Calculated properties

We ran transition-state theory on r²SCAN+rVV10 on RuO4 adsorbed on a full inhibitor layer of CF3COOH (bound by CF3COOH → C2O2F3* + ½ H2; 6.1 per nm²), less one molecule per cell, on clean (111) surface of copper (slab cell with a surface area of 1.48 nm²) (remark: not checked against measurements; the inhibitors move aside, over an unknown barrier; with estimated vibrations) and found that its Arrhenius activation energy of molecular desorption (250 °C) is 3.50 eV, its log10 of the prefactor of molecular desorption in s⁻¹ (250 °C) is 17.0, its log10 of the rate constant of molecular desorption in s⁻¹ (150 °C) is -24.7, its log10 of the rate constant of molecular desorption in s⁻¹ (250 °C) is -16.7 and its log10 of the rate constant of molecular desorption in s⁻¹ (350 °C) is -11.3.
We ran rev-vdW-DF2 with spin-orbit coupling on a 4-layer stack of InSe in AbbA BaaB AccA CaaC stacking (stacking listed bottom to top, anions in uppercase) (remark: not checked against measurements) and found that its mean electrostatic potential at layer 2's atoms minus layer 1's (from the bottom) is 22.7 mV, its mean electrostatic potential at layer 3's atoms minus layer 2's (from the bottom) is -9.5 mV and its mean electrostatic potential at layer 4's atoms minus layer 3's (from the bottom) is -19.5 mV.
We ran r²SCAN on HSE06 geometries on C_{O}–Cu_{i} in α-quartz silicon(IV) oxide (P3221) (charge 0, spin 1/2, about C1 symmetry, nucleus: O with 2 Si at 1.61 to 1.63 Å, 2.79 Å from the atom with the most spin) and found that its quadrupole coupling eQVzz/h of ¹⁷O is -4.93 MHz and its net spin on the atom (in its Voronoi cell) is 0.020 electrons.
When a Zn atom (bonded to 4 O at 1.91 to 2.08 Å) in amorphous InGaZnO4 generated with a cooling rate of 270 K/ps (defect-free, melt-quenched sample 6) is calculated with r²SCAN with semicore states (remark: such values missed their lab check; a learned potential made the glass; the sign means little, as η is near 1), the quadrupole coupling C_Q of ⁶⁷Zn is 19.2 MHz.
We ran DFT (LDA) on P21/c Hf0.5Zr0.5O2 with 6.25% of the cations replaced by Gd, charge-balanced by O vacancies at 1.56% site concentration (relaxed lattice parameters and positions (zero stress), one Hf15Zr15Gd2O63 SQS, no configurational averaging) (remark: not checked against measurements) and found that its mean optical permittivity is 5.05.
When the conversion of an adsorbed C6 ring into an adsorbed C6 chain on the Si termination of TaSi2(10-12) (chain-C6: a chain of bare carbon atoms, ring-C6: a ring of bare carbon atoms) is calculated with optB88-vdW//rev-vdW-DF2 (remark: the same calculation in rev-vdW-DF2 missed its lab check; the surface itself rearranges), the activation barrier from the adsorbed reactant is 0.65 eV.
When Ga_{Rh}–V_{Rh} in Rh (metallic rhodium) (at the lowest point of the migration energy curve) is calculated with DFT (PBEsol) (remark: this method missed its lab check), the relaxation volume is -4.3 Å³.
When tetragonal (P42/nmc) Hf0.5Zr0.5O2 with uncompensated O vacancies on 6.25% of the O sites (relaxed lattice parameters and positions (zero stress), one Hf16Zr16O60 SQS, no configurational averaging) is calculated with hybrid DFT (HSE06) (remark: not checked against measurements), the calculated band gap (counting any defect levels) is 1.5 eV.
When one Re atom on free-standing monolayer 1H-MoS2 with a vacancy of one Mo and three of its S neighbours (cut from the upper face) is calculated with RPBE on r²SCAN+rVV10 geometries (remark: the same calculation in r2SCAN+rVV10 missed its lab check), the energy relative to an adatom on the pristine sheet (at its deepest site) is -6.54 eV.
We ran r²SCAN on HSE06 geometries on Sb_{Si}–V_{Si} in Si (elemental silicon) (charge -2, spin 1/2, about D3d symmetry, nucleus: Sb with 6 Si at 2.82 to 2.83 Å, part of the defect, 2.82 Å from the atom with the most spin) (remark: probably depends on the cell's size; sensitive to the k-mesh) and found that its quadrupole coupling eQVzz/h of ¹²¹Sb is -156 MHz and its net spin on the atom (in its Voronoi cell) is 0.061 electrons.
We ran LAK on r²SCAN geometries on an In atom (bonded to 5 O at 2.08 to 2.25 Å) in amorphous In-Ga oxide (In:Ga = 1:2) (defect-free, quenched sample 2) (remark: such values missed their lab check, which had only other elements; a learned potential made the glass) and found that its quadrupole coupling C_Q of ¹¹⁵In is -252 MHz.
When a C atom (in C3H7O2; bonded to 3 H and C) of reacted EtCOOH (turned into C3H7O2 (with H from the slab, on Si)) on Si0.5Ge0.5(100)-(2×1), with one H on each dimer atom (coverage 0.82 per nm²) is calculated with r²SCAN ΔSCF on r²SCAN+rVV10 geometries (remark: not checked against measurements; one random arrangement of the alloy; other products may be lower), the core-level C 1s binding-energy shift (relative to C bonded to 3 H and C in gaseous EtCOOH) is -1.14 eV, the initial-state part of the C 1s shift (relative to C bonded to 3 H and C in gaseous EtCOOH) is 0.18 eV and the final-state (screening) part of the C 1s shift (relative to C bonded to 3 H and C in gaseous EtCOOH) is -1.32 eV.
When the aqueous equilibrium [Sn(OH)4(H2O)2] + NO3⁻ + H⁺ ⇌ [Sn(NO3)(OH)3(H2O)2] + H2O (ligand, in any protonation state: nitrate) is calculated with PBE0-D3(BJ)/SMD//B3LYP-D4 with no outer waters and a literature proton hydration energy (remark: not checked against measurements, and ωB97M-V/SMD's mean absolute error on binding constants is 8.1 log units), the log10 of the equilibrium constant at 25 °C is 1.9.
When rhombohedral perovskite praseodymium orthoaluminate is calculated with HSE06 on r²SCAN+rVV10 geometries (remark: 4f levels left out), the calculated band gap is 5.3 eV.
We ran scalar-relativistic LDA on an isolated Ar⁰–Mo⁰ atom pair (different orbitals for different spins, lowest state found) (remark: unlike r2SCAN's) and found that its net number of unpaired spins (0.3 Å apart) is 4, its net number of unpaired spins (1.1 Å apart) is 2, its net number of unpaired spins (1.2 Å apart) is 0.00 and its net number of unpaired spins (2 Å apart) is 4.
When incoming C atom adsorbed on Ru(0001) with 11.8 O per nm² already on the surface (lateral cell area: 1.02 nm²) is calculated with rev-vdW-DF2, the net Bader charge on the adsorbate is -0.44 e, the work function change on adsorption is 0.14 eV and the highest harmonic wavenumber of the adsorbate is 622 cm-1.
When the fcc Cu(111) / Mo-terminated W5Si3-type Mo5Si3(110) junction (lowest layer listed first, 12 and 2 surface cells matched, strain within 1.9%, close-packed rows parallel) is calculated with PBEsol + Landauer transport (remark: the same calculation in r2SCAN missed its lab check on sharp joins of pure metals; an idealized interface; may not be converged), the specific resistance is 2.28 fΩ m², the mean electron reflection probability (incident from the lower Cu) is 76.4 %, the mean electron reflection probability (incident from the upper Mo5Si3) is 43.7 % and the Landauer conductance per area is 0.2629 ×10¹⁵ S/m².
We ran optB88-vdW//r²SCAN+rVV10 on the reaction MoO2Cl2 → MoO2Cl2* (between the inhibitors) at a full inhibitor layer of aniline (bound by aniline → C6H6N* + ½ H2; 4.5 per nm²) on bare (100) face of TiN (slab cell with a surface area of 1.78 nm²) (remark: not checked against measurements; its electronic state is in doubt; the top may be a constrained point on the way into the layer) and found that its activation barrier (from the adsorbed state) is 1.15 eV.
We ran ωB97M-V/C-PCM//B3LYP-D4 on the aqueous cleavage of the Si-O bond of Si(OSiH3)(OH)2-OSiH3 (a cluster model of SiO2) by water (helped by acetic acid) (3 extra explicit H2O, [etchant] = 1 M, associative pathway) (remark: this method missed its lab check; in ωB97M-V/SMD it lies below a neighboring minimum, so is no barrier from that side) and found that its Gibbs energy of the second transition state relative to the separated reactants (H transfer, 25 °C) is 90.5 kJ/mol, its Gibbs energy of the third transition state relative to the separated reactants (H transfer, 25 °C) is 78.0 kJ/mol and its Gibbs energy of the fourth transition state relative to the separated reactants (Si-O breaks, 25 °C) is 75.2 kJ/mol.
When Zr_{i} in monoclinic zirconium oxide (P21/c) (charge -1, spin 1/2, about C1 symmetry, nucleus: Zr with 7 O at 2.14 to 2.31 Å and 1 Zr at 2.67 Å, with the most spin) is calculated with DD-PBE0 on HSE06 geometries (remark: not checked against measurements), the quadrupole coupling eQVzz/h of ⁹¹Zr is 30.5 MHz.
We ran LAK on r²SCAN geometries on a Ga atom (bonded to 5 O; to 6 O without the defect; 2.30 Å from the defect) at an O vacancy (charge 0; the missing O was bonded to 3 Ga; nearest metals Ga at 1.4 Å, Ga at 1.5 Å, Ga at 2.3 Å, Ga at 2.7 Å and Ga at 3.4 Å) in non-crystalline In-Ga oxide of metal composition In:Ga = 1:5 (remark: such values missed their lab check; a learned potential made the glass; includes a lasting rearrangement of the glass) and found that its quadrupole coupling C_Q of ⁷¹Ga is -18.5 MHz.
When gaseous cyclo[CH2CHCHCH2CHCHCHCH] (10 Pa in N2 diluent (100 Pa)) is calculated with unimolecular rate theory on PBE0-D3(BJ) (remark: the same calculation in ωB97M-V missed its lab check on main-group rates; faster routes may be missing), the log10 of an upper bound on the total one-step unimolecular decomposition rate in s⁻¹ (100 °C) is -23.4, the log10 of an upper bound on the total one-step unimolecular decomposition rate in s⁻¹ (200 °C) is -14.9, the log10 of an upper bound on the total one-step unimolecular decomposition rate in s⁻¹ (300 °C) is -9.3, the log10 of an upper bound on the total one-step unimolecular decomposition rate in s⁻¹ (400 °C) is -5.4 and the temperature at which an upper bound on the total one-step unimolecular decomposition rate reaches 0.01 s⁻¹ is 520 °C.
We ran CCSD(T)//PBE0-D3(BJ) on the gas-phase reaction GeCl3(OH) → GeCl2(OH) + Cl and found that its bond dissociation enthalpy at 298 K is 380.8 kJ/mol.
We ran RPBE on S substituting for Al at the coincidence interface of Al-terminated θ-CuAl2(001) with TiN(001) (one impurity atom per 0.72 nm², near-coincidence match of 1:4 surface cells, in-plane rotation 0°, misfit accommodated by straining TiN 0.3% and 0.3%) (remark: the same calculation in r2SCAN missed its lab check; an idealized interface, with no sites tried inside the TiN) and found that its Rice-Wang change in the work of separation per solute atom (negative if embrittling) (solute on the CuAl2 fracture surface) is -1.63 eV.
When one Ti atom on suspended single-layer 1H-WS2 containing one W vacancy is calculated with r²SCAN+rVV10 (remark: this method missed its lab check), the binding energy (at its deepest site, against the free atom, positive if bound) is 12.21 eV, the energy relative to bulk Ti (at its deepest site) is -7.33 eV and the energy relative to an adatom on the pristine sheet (at its deepest site) is -10.33 eV.
When the Cl dopant at the O site of amorphous Ga-Zn-O with cation ratio Ga:Zn = 1:5 (average over sites) is calculated with HISS (remark: a learned potential made the glass; not checked against measurements), the reaction energy of filling the O vacancy (negative if favourable) (from ½Cl2, charge 0 when empty and +1 when filled, Fermi level at the conduction band minimum) is -1.45 eV and the reaction energy of filling the O vacancy (negative if favourable) (from ½Cl2, charge +2 when empty and +1 when filled, Fermi level at the conduction band minimum) is -3.11 eV.
We ran r²SCAN-D4//ωB97X-D3(BJ) on the gas-phase dissociative ionization e⁻ + tBuCHO → CH3C(CH2)(CH3)CHO + H⁺ + 2 e⁻ (parent molecule: 2,2-dimethylpropanal) and found that its thermochemical threshold energy at 0 K is 17.66 eV.
We ran DFT (r2SCAN) on polar orthorhombic Hf0.5Zr0.5O2 (space group 29) with cation-site Mn at 6.25% and compensating O vacancies on 3.12% of the O sublattice (σ = 0, one Hf15Zr15Mn2O62 SQS supercell, coherent polarization reversal with polar/spacer layer exchange) (remark: not checked against measurements) and found that its switching barrier is 58.9 meV per formula unit, its energy of the reversed state relative to the start, with the dopants left in place is 38.3 meV per formula unit and its spontaneous polarization (half the charge switched along c) is 46.1 μC/cm².
We ran r²SCAN+rVV10 on XeF2* on m-HfO2(001) fluorinated with 7.6 bridging F per nm² (molecularly adsorbed at 0.95 per nm²) (remark: not checked against measurements; one of several forms of this termination; the surface is metastable, as it has a lower form; at best metastable, as a reacted form is lower in r2SCAN+rVV10) and found that its adsorption energy (negative if bound) is -1.07 eV.
When rutile TiO2 ((111) film at -3% biaxial strain, space group Cm, the ideal rutile cell's axes a ≤ b, single domain at 0 K and fixed strain) is calculated with DFT (PBEsol) (remark: the same calculation in r2SCAN+rVV10 missed its lab check; functionals disagree on how polar it is; seems to include a switch that may be irreversible; the cell is polar, so this may be a frozen ferroelectric's response; r2SCAN+rVV10 missed a lab check of how strain shifts anatase's soft mode; undoped rutile TiO2 comes out much too soft), the polarization induced by 1 MV/cm (normal to the film, in the softer sense) is 55.37 μC/cm² and the energy density stored at 1 MV/cm (normal to the film, in the softer sense) is 4.95 J/cm³.
When the reactant complex of the gas-phase reaction HN(CH3)2 + Si(OCH3)(OSiH3)3 → CH3OH + Si(OSiH3)3(N(CH3)2) (singlet; second reactant: a molecular model of a methoxy group; surface modeled: silica) is calculated with ωB97M-V//ωB97X-D3(BJ) (remark: not checked against measurements), the enthalpy at 298 K relative to the separated reactants is -29.1 kJ/mol.
We ran optB88-vdW//rev-vdW-DF2 on the reaction cyclo[C(CHCH2)CHCHCHCH]* + O* → cyclo[C(CHCH)CHCHCHCH]* + OH* on Mo(110) (remark: not checked against measurements) and found that its reaction energy (each species adsorbed separately) is 0.79 eV.